Task: estimate the r2SCAN molecular dynamics result for the recoil ejection of Zn from the surface of bare wurtzite ZnO(10$\bar{1}$0) (θ = 25° from the outward normal, φ random over open azimuths, Zn with 3 Zn-O surface bonds sitting 0.34 Å beneath the highest atom, 1.34 nm² cell, T = 0 K) (remark: not checked against measurements).
Answer: outward kinetic energy left to the Zn once it has escaped (estimated after a recoil of 9.671 eV) 0.27 eV and outward kinetic energy left to the Zn once it has escaped (estimated after a recoil of 10.3 eV) 1.03 eV